Relaxed structures from a DFT study of As on Al's site at the Al core of the 90° Shockley partial in AlAs (F-43m)

They can include metastable forms and reference structures, such as a clean host or a free molecule. Learned potentials proposed many of the starting structures, and made any amorphous part.

The defect in the dipole's cell (Al287As289, charge +1, net moment 1 μB), relaxed in r2SCAN:
576
Lattice="19.6482 -19.728 0.0167 22.0094 19.728 -0.0284 0 0 16.0645" pbc="T T T"
As 20.435 -16.857 0.016
Al 22.723 -16.02 0.02
As 15.678 -13.562 0.02
As 22.627 -13.563 0.01
Al 18 -12.738 0.019
As 10.992 -10.276 0.03
As 17.976 -10.272 0.013
Al 20.298 -9.451 0.009
Al 13.325 -9.438 0.007
As 20.339 -6.989 0.008
Al 15.721 -6.156 0.003
Al 22.658 -6.16 0.001
Al 29.518 -6.239 0.015
Al 8.617 -6.14 0.028
As 29.557 -3.794 0.001
As 36.253 -3.762 0.017
As 8.529 -3.665 0.03
As 15.855 -3.695 -0.001
As 22.791 -3.698 -0.003
Al 3.812 -2.871 0.021
Al 18.22 -2.872 0.001
As 18.581 -0.428 -0.004
Al 1.116 0.416 0.014
As 35.471 2.823 0.02
As 21.201 2.876 -0.007
As 14.42 3.006 0.001
Al 23.535 3.712 -0.011
Al 37.787 3.698 0.001
Al 16.71 3.766 0.001
As 30.656 6.107 0.036
As 16.755 6.202 0.005
As 23.64 6.172 -0.003
Al 19.056 7.011 -0.002
Al 25.973 6.983 0.003
Al 32.994 6.956 0.015
As 19.066 9.46 0.005
As 26.005 9.451 0.002
Al 14.458 10.23 0.024
Al 21.369 10.286 -0.003
Al 28.333 10.271 0.015
As 21.324 12.745 -0.004
As 28.305 12.744 0.001
Al 16.707 13.519 0.005
Al 23.63 13.565 -0.006
As 23.515 16.025 -0.016
Al 18.866 16.843 -0.009
As 3.471 -0.417 0.063
Al 7.867 0.454 0.053
Al 30.649 3.618 0.086
As 14.424 12.672 0.064
Al 31.849 -3.005 0.174
Al 14 0.609 0.241
As 32.256 -0.639 0.546
Al 11.68 0.636 1.364
As 12.263 -3.578 1.862
As 34.765 -0.519 1.939
Al 24.377 0.424 1.929
As 10.978 2.939 1.931
As 16.977 -16.848 2.027
Al 19.283 -16.019 2.027
As 19.173 -13.56 2.022
As 26.063 -13.515 1.992
Al 14.476 -12.77 2.031
Al 21.479 -12.736 2.019
As 14.476 -10.282 2.022
As 21.448 -10.278 2.014
As 28.342 -10.278 1.988
Al 16.811 -9.452 2.023
Al 30.658 -9.516 2.005
Al 9.83 -9.414 2.04
Al 23.752 -9.447 2.011
As 30.649 -7.087 2.006
As 16.856 -6.979 2.025
As 23.783 -6.993 2.008
As 9.843 -6.913 2.031
Al 19.194 -6.162 2.017
Al 26.092 -6.186 2.002
Al 12.191 -6.075 1.957
As 5.034 -3.676 2.034
As 19.33 -3.698 2.02
As 26.184 -3.728 1.997
Al 21.673 -2.861 2.002
Al 28.491 -2.936 2.001
Al 35.146 -2.921 2.04
Al 14.711 -2.821 1.988
As 28.802 -0.478 1.951
As 22.019 -0.41 1.986
Al 17.548 0.415 2.032
Al 39.334 0.423 1.986
As 4.219 2.869 2.007
As 17.775 2.872 2.008
As 24.699 2.874 1.988
Al 34.212 3.557 2.037
Al 20.081 3.711 2.006
Al 27.071 3.67 1.994
Al 6.464 3.775 1.991
Al 13.246 3.815 1.977
As 27.146 6.143 2.005
As 34.153 6.067 2.015
As 13.303 6.241 2.005
As 20.18 6.168 2.006
Al 29.493 6.95 2.047
Al 8.713 7.015 1.956
Al 15.614 7.002 2.013
Al 22.493 7.001 2.005
As 15.614 9.441 2.026
As 29.517 9.441 2.023
As 22.524 9.463 2.007
Al 17.91 10.268 2.013
Al 24.842 10.286 2.008
As 17.865 12.718 2.014
As 24.812 12.752 2.005
Al 20.155 13.556 2.005
Al 27.131 13.584 2.011
As 20.037 16.011 1.994
Al 22.322 16.848 1.991
As 22.015 19.305 1.986
Al 32.933 -6.264 2.107
Al 7.354 -2.808 2.075
As 15.266 -0.423 2.066
Al 4.645 0.428 2.061
As 31.775 2.759 2.134
As 32.894 -3.832 2.206
As 7.039 -0.353 2.187
Al 31.073 0.375 2.38
As 11.791 -0.4 3.658
Al 11.187 -2.774 3.928
Al 27.685 0.412 3.904
Al 35.879 0.403 3.909
As 20.44 -16.853 4.035
Al 22.732 -16.02 4.037
As 15.686 -13.559 4.035
As 22.63 -13.566 4.025
Al 18.007 -12.737 4.03
Al 24.922 -12.732 4.019
As 10.992 -10.281 4.041
As 17.981 -10.274 4.026
As 24.886 -10.286 4.015
Al 20.301 -9.454 4.023
Al 27.19 -9.491 4.001
Al 13.315 -9.407 4.02
As 27.188 -7.055 4.007
As 20.341 -6.993 4.02
As 13.337 -6.91 4
Al 29.504 -6.332 4.01
Al 22.657 -6.162 4.015
Al 15.697 -6.127 4.03
Al 8.68 -6.024 4.041
As 29.498 -3.917 3.99
As 36.288 -3.757 4.04
As 15.8 -3.657 4.039
As 22.781 -3.704 4.011
As 8.712 -3.501 4.046
Al 3.791 -2.879 4.033
Al 18.187 -2.853 4.024
Al 25.101 -2.88 4.002
As 3.457 -0.424 4.02
As 25.382 -0.425 3.982
As 38.239 -0.417 3.996
Al 1.131 0.422 4.008
Al 14.089 0.4 4.036
Al 20.914 0.424 4.023
As 28.216 2.834 4.027
As 14.33 2.868 3.962
As 21.211 2.876 4.01
As 35.481 2.851 4.031
As 7.565 3.017 4.002
Al 16.632 3.697 4.004
Al 23.544 3.709 3.999
Al 37.802 3.704 4.006
Al 9.859 3.803 3.958
As 9.863 6.239 3.955
As 16.727 6.152 4.016
As 23.651 6.174 4.008
Al 32.994 6.949 4.022
Al 12.162 7.029 4.008
Al 19.032 6.981 4.012
Al 25.983 6.996 4.009
As 19.055 9.436 4.015
As 12.156 9.459 4.012
As 26.024 9.47 4.012
Al 14.469 10.229 4.038
Al 21.358 10.272 4.015
Al 28.355 10.31 4.022
As 21.316 12.731 4.012
As 28.36 12.801 4.012
Al 16.724 13.523 4.03
Al 23.621 13.556 4.011
As 23.501 16.014 4.001
Al 18.893 16.854 4.006
As 18.566 -0.41 4.081
Al 30.637 3.604 4.129
As 30.653 6.096 4.077
As 14.449 12.661 4.071
Al 31.717 -3.038 4.218
Al 8.043 0.622 4.28
As 31.21 -0.62 4.742
Al 10.372 0.619 5.36
As 28.9 -0.618 5.761
As 34.864 -0.467 5.935
As 10.989 2.943 5.927
As 16.973 -16.848 6.048
Al 19.283 -16.021 6.047
As 19.171 -13.561 6.041
As 26.065 -13.518 6.038
Al 14.513 -12.721 6.04
Al 21.48 -12.74 6.036
As 21.447 -10.281 6.032
As 28.343 -10.268 6.011
As 14.489 -10.244 6.029
Al 23.752 -9.455 6.023
Al 30.653 -9.49 6.035
Al 9.829 -9.414 6.046
Al 16.824 -9.44 6.032
As 30.647 -7.057 6.041
As 16.865 -6.976 6.026
As 23.778 -7.003 6.024
As 9.841 -6.916 6.044
Al 19.201 -6.161 6.027
Al 26.089 -6.211 6.017
Al 12.184 -6.067 6.025
As 26.165 -3.761 6.013
As 5.009 -3.708 6.031
As 19.334 -3.702 6.022
As 12.245 -3.573 6.021
Al 28.479 -3.034 5.986
Al 21.674 -2.865 6.019
Al 35.142 -2.931 6.033
Al 7.316 -2.819 6.034
As 22.016 -0.416 6.029
Al 24.337 0.441 6.002
Al 39.372 0.429 5.992
As 4.216 2.877 6.031
As 17.744 2.867 6.018
As 24.679 2.888 6.015
Al 13.275 3.739 5.974
Al 20.065 3.699 6.013
Al 27.037 3.703 6.009
Al 6.479 3.767 6.028
As 13.299 6.185 5.998
As 20.173 6.16 6.019
As 27.134 6.167 6.025
As 34.2 6.16 6.033
Al 8.714 7.022 5.972
Al 15.602 6.985 6.024
Al 22.489 6.99 6.015
As 15.612 9.428 6.042
As 22.519 9.451 6.021
As 29.511 9.457 6.036
Al 17.913 10.249 6.025
Al 24.837 10.272 6.02
As 17.878 12.697 6.026
As 24.801 12.736 6.017
Al 20.163 13.553 6.023
Al 27.119 13.562 6.014
As 20.051 16.012 6.014
Al 22.337 16.853 6.015
As 22.066 19.315 6.012
Al 32.95 -6.282 6.094
Al 14.659 -2.799 6.063
As 6.749 -0.416 6.101
Al 4.477 0.418 6.067
Al 17.37 0.423 6.073
Al 34.295 3.691 6.052
Al 29.48 6.974 6.058
As 32.918 -3.845 6.162
As 14.971 -0.349 6.19
As 31.959 2.826 6.155
Al 32.629 0.442 6.434
As 10.226 -0.4 7.659
Al 10.837 -2.783 7.931
As 25.549 -0.417 7.94
Al 27.937 0.418 7.881
Al 35.972 0.392 7.915
Al 9.877 3.792 7.921
As 22.637 -13.559 8.045
Al 18.005 -12.733 8.049
Al 24.922 -12.699 8.034
As 17.978 -10.268 8.043
As 24.902 -10.252 8.034
Al 13.32 -9.422 8.042
Al 20.3 -9.449 8.039
Al 27.21 -9.45 8.02
As 20.341 -6.986 8.037
As 27.233 -6.999 8.028
As 13.359 -6.937 8.022
Al 15.715 -6.15 8.037
Al 22.661 -6.158 8.031
Al 29.544 -6.213 8.044
As 36.282 -3.791 8.029
As 15.846 -3.691 8.028
As 22.792 -3.696 8.026
As 29.61 -3.75 8.034
Al 18.21 -2.87 8.034
Al 25.117 -2.863 8.011
As 18.557 -0.424 8.034
As 38.285 -0.432 8.002
Al 7.942 0.419 8.043
Al 20.886 0.427 8.017
As 7.635 2.883 8.003
As 21.194 2.878 8.025
As 28.248 2.858 7.992
As 14.4 3.007 8.012
Al 23.529 3.715 8.021
Al 37.803 3.709 8.034
Al 16.693 3.759 8.029
As 9.859 6.225 7.973
As 16.755 6.199 8.033
As 23.636 6.173 8.03
Al 12.167 6.999 8
Al 19.055 7.007 8.03
Al 25.969 6.985 8.035
Al 32.993 6.967 8.04
As 12.16 9.431 8.014
As 19.067 9.457 8.038
As 26.001 9.451 8.034
Al 21.37 10.282 8.031
Al 28.329 10.272 8.044
As 21.327 12.74 8.032
As 28.302 12.742 8.03
Al 16.725 13.493 8.03
Al 23.633 13.562 8.028
As 23.52 16.022 8.025
Al 18.89 16.831 8.022
As 20.444 -16.853 8.059
Al 22.733 -16.017 8.051
As 15.681 -13.554 8.052
As 10.99 -10.267 8.059
Al 8.611 -6.134 8.052
As 8.524 -3.671 8.051
Al 3.817 -2.872 8.051
As 3.474 -0.42 8.123
Al 1.133 0.421 8.079
As 35.483 2.831 8.054
Al 30.647 3.627 8.109
As 30.655 6.113 8.064
Al 14.464 10.229 8.051
As 14.434 12.67 8.092
Al 31.931 -3.019 8.231
Al 13.986 0.612 8.297
As 32.489 -0.611 8.733
Al 11.614 0.654 9.356
As 34.77 -0.613 9.806
As 12.251 -3.532 9.909
As 28.83 -0.474 9.94
As 10.978 2.968 9.927
As 26.071 -13.532 10.03
Al 21.48 -12.732 10.048
As 21.451 -10.275 10.044
As 28.339 -10.273 10.025
Al 30.657 -9.521 10.035
Al 23.756 -9.444 10.04
As 30.645 -7.092 10.039
As 23.789 -6.99 10.037
Al 19.195 -6.162 10.046
Al 26.099 -6.182 10.031
Al 12.188 -6.048 10.003
As 19.331 -3.698 10.048
As 26.194 -3.722 10.021
Al 21.673 -2.86 10.03
Al 28.504 -2.934 10.029
Al 14.713 -2.832 10.025
As 22.017 -0.409 10.013
Al 24.374 0.428 9.957
Al 39.323 0.43 10.03
As 4.235 2.871 10.043
As 17.768 2.869 10.037
As 24.697 2.877 10.017
Al 20.077 3.71 10.039
Al 27.069 3.675 10.025
Al 6.489 3.753 9.978
Al 13.25 3.824 9.987
As 27.145 6.147 10.037
As 34.15 6.08 10.041
As 13.303 6.247 10.028
As 20.177 6.168 10.041
Al 8.711 7.023 9.975
Al 15.617 7.001 10.04
Al 22.491 7 10.04
As 22.523 9.462 10.042
Al 17.913 10.263 10.047
Al 24.842 10.285 10.042
As 24.813 12.752 10.04
Al 20.158 13.55 10.041
Al 27.133 13.583 10.04
As 20.039 16.007 10.036
Al 22.325 16.847 10.028
As 22 19.303 10.033
As 16.982 -16.843 10.063
Al 19.289 -16.013 10.062
As 19.173 -13.556 10.055
Al 14.476 -12.764 10.06
As 14.475 -10.277 10.051
Al 16.812 -9.451 10.053
Al 9.831 -9.408 10.071
As 16.856 -6.979 10.054
As 9.845 -6.906 10.059
Al 32.938 -6.308 10.142
As 5.037 -3.675 10.068
Al 35.151 -3.043 10.054
Al 7.361 -2.819 10.09
As 15.24 -0.43 10.122
Al 4.655 0.431 10.102
Al 17.535 0.412 10.079
Al 34.201 3.579 10.058
Al 29.491 6.957 10.076
As 15.616 9.439 10.057
As 29.517 9.447 10.053
As 17.867 12.714 10.053
As 7.075 -0.353 10.205
As 31.765 2.782 10.166
As 32.893 -3.877 10.268
Al 31.07 0.405 10.443
As 11.743 -0.366 11.735
Al 27.707 0.405 11.916
Al 9.868 3.839 11.914
Al 24.917 -12.733 12.042
As 24.883 -10.287 12.046
Al 27.185 -9.491 12.036
As 27.183 -7.056 12.04
As 20.342 -6.995 12.049
As 13.341 -6.91 12.03
Al 29.5 -6.341 12.046
Al 22.658 -6.162 12.043
As 29.486 -3.925 12.02
As 22.784 -3.703 12.036
Al 25.103 -2.878 12.025
Al 11.147 -2.8 11.987
As 25.398 -0.423 11.998
As 38.117 -0.424 11.976
Al 1.121 0.422 12.046
Al 35.728 0.406 11.969
As 14.334 2.879 11.98
As 21.213 2.876 12.041
As 35.452 2.855 12.05
As 7.589 3.034 12.044
Al 16.648 3.699 12.038
Al 23.547 3.709 12.032
Al 37.791 3.696 12.033
As 16.722 6.152 12.05
As 23.652 6.173 12.041
As 9.861 6.258 11.991
Al 12.169 7.026 12.032
Al 19.031 6.982 12.049
Al 25.985 6.993 12.044
As 12.154 9.453 12.045
As 26.024 9.468 12.046
As 21.315 12.731 12.05
As 28.358 12.797 12.045
Al 23.621 13.555 12.045
As 23.5 16.014 12.038
Al 18.872 16.85 12.034
As 20.446 -16.852 12.068
Al 22.735 -16.015 12.062
As 15.676 -13.567 12.063
As 22.626 -13.563 12.057
Al 18 -12.742 12.061
As 10.993 -10.278 12.072
As 17.978 -10.279 12.056
Al 20.299 -9.456 12.052
Al 13.316 -9.409 12.052
Al 15.705 -6.134 12.063
Al 8.681 -6.047 12.074
As 36.27 -3.763 12.097
As 15.813 -3.665 12.07
As 8.696 -3.519 12.079
Al 3.792 -2.881 12.064
Al 18.199 -2.858 12.056
As 3.453 -0.426 12.052
As 18.578 -0.414 12.112
Al 14.103 0.429 12.097
Al 20.925 0.424 12.055
As 28.216 2.833 12.054
As 30.648 6.11 12.106
Al 32.993 6.952 12.057
As 19.052 9.437 12.053
Al 14.47 10.214 12.073
Al 21.357 10.272 12.05
Al 28.355 10.305 12.055
As 14.447 12.643 12.114
Al 16.718 13.511 12.069
Al 30.626 3.625 12.165
Al 31.702 -3.049 12.264
Al 7.924 0.659 12.301
As 31.177 -0.629 12.734
As 10.321 0.656 13.463
As 28.886 -0.631 13.788
As 10.962 2.989 13.942
As 28.337 -10.273 14.047
Al 26.079 -6.215 14.05
As 26.148 -3.765 14.041
As 12.265 -3.582 14.042
Al 28.461 -3.049 14.02
Al 21.682 -2.866 14.049
As 34.785 -0.46 14.011
Al 24.358 0.436 14.03
Al 39.287 0.417 14.002
As 24.684 2.885 14.046
Al 13.337 3.709 14.021
Al 20.074 3.7 14.046
Al 27.043 3.695 14.045
As 13.273 6.157 14.033
Al 8.707 7.02 14.013
Al 22.492 6.99 14.049
Al 27.121 13.558 14.05
As 20.033 16.018 14.046
Al 22.32 16.855 14.043
As 22.006 19.314 14.02
As 16.957 -16.853 14.072
Al 19.272 -16.026 14.073
As 19.162 -13.566 14.072
As 26.058 -13.511 14.067
Al 14.51 -12.73 14.073
Al 21.47 -12.742 14.067
As 14.491 -10.254 14.057
As 21.44 -10.285 14.063
Al 23.744 -9.457 14.053
Al 30.649 -9.5 14.07
Al 9.832 -9.421 14.083
Al 16.825 -9.447 14.065
As 30.636 -7.07 14.076
As 16.871 -6.982 14.058
As 23.769 -7.005 14.053
As 9.844 -6.92 14.08
Al 32.937 -6.291 14.13
Al 19.206 -6.165 14.058
Al 12.191 -6.087 14.059
As 5.008 -3.708 14.066
As 19.343 -3.706 14.053
Al 7.321 -2.854 14.07
Al 35.101 -2.919 14.087
Al 14.688 -2.804 14.094
As 6.782 -0.428 14.133
As 22.035 -0.419 14.055
Al 4.48 0.426 14.081
Al 17.396 0.422 14.104
As 4.219 2.881 14.058
As 17.751 2.868 14.052
Al 34.273 3.683 14.094
Al 6.471 3.783 14.076
As 20.175 6.16 14.053
As 27.137 6.161 14.058
As 34.196 6.154 14.064
Al 15.593 6.967 14.061
Al 29.481 6.973 14.096
As 15.602 9.412 14.081
As 22.521 9.452 14.054
As 29.512 9.457 14.07
Al 17.903 10.248 14.062
Al 24.84 10.272 14.054
As 17.866 12.699 14.07
As 24.803 12.736 14.05
Al 20.152 13.557 14.055
As 32.889 -3.862 14.202
As 14.998 -0.354 14.217
As 31.936 2.838 14.175
Al 32.512 0.437 14.46
As 10.169 -0.408 15.747
Al 27.955 0.404 15.932
As 13.369 -6.958 16.047
Al 10.868 -2.852 15.953
Al 25.116 -2.865 16.048
As 25.557 -0.421 15.977
As 38.243 -0.427 16.034
Al 20.905 0.425 16.044
Al 35.899 0.361 16.048
As 28.251 2.849 16.028
Al 9.851 3.771 16.035
As 9.86 6.206 16.003
Al 12.167 6.99 16.048
As 12.156 9.422 16.047
Al 24.908 -12.697 16.068
As 24.889 -10.255 16.063
Al 27.198 -9.462 16.055
As 27.21 -7.018 16.061
As 7.602 2.903 16.055
